PET-OMAD-S (machine-learned potential) run on Au3NbSeTe3 (R3m) (remark: without LO-TO splitting) finished: highest optical phonon frequency at Γ = 268 cm-1
r²SCAN run on Zn2AsN3 (Cmc21) (remark: without LO-TO splitting) finished: highest optical phonon frequency at Γ = 812 cm-1
GGA-PBEsol run on In4GeSb2Se (I-42m), on the lattice of In4GeSb2Te (remark: without LO-TO splitting) finished: highest optical phonon frequency at Γ = 204 cm-1
GGA-PBEsol run on LaNiO2 (P4/mmm), -1% biaxial strain in the (100) plane (remark: without LO-TO splitting) finished: highest optical phonon frequency at Γ = 577 cm-1
GGA-PBEsol run on Ga₂Al₃P₂Sb₃ (R3m, rhombohedral), P = 1.5 GPa (remark: without LO-TO splitting) finished: highest optical phonon frequency at Γ = 380 cm-1
GGA-PBEsol run on Sn₄S₇Se (R3m, rhombohedral), P = 6 GPa (remark: without LO-TO splitting) finished: highest optical phonon frequency at Γ = 335 cm-1
r²SCAN run on Li2TlGaTe4 (I-4), -1% uniaxial strain along [001] (remark: without LO-TO splitting) finished: highest optical phonon frequency at Γ = 328 cm-1
GGA-PBEsol run on Cs₂TiF₄Cl₂ (C2/m, monoclinic) (remark: without LO-TO splitting) finished: highest optical phonon frequency at Γ = 585 cm-1
Stillinger-Weber (force field) run on Cd₃HgS₂Te₂ (R3m, rhombohedral) (remark: without LO-TO splitting) finished: highest optical phonon frequency at Γ = 349 cm-1
r²SCAN run on Ba₂Sc₂P₂N (I4/mmm, tetragonal) (remark: doubtful: it relaxed to a cell whose proportions differ from the given one's by over 8%; without LO-TO splitting) finished: highest optical phonon frequency at Γ = 449 cm-1
LDA run on SnSO (P2₁2₁2, orthorhombic) (remark: without LO-TO splitting) finished: highest optical phonon frequency at Γ = 547 cm-1
GGA-PBEsol run on ScS (P6̄m2, hexagonal) (remark: without LO-TO splitting) finished: highest optical phonon frequency at Γ = 325 cm-1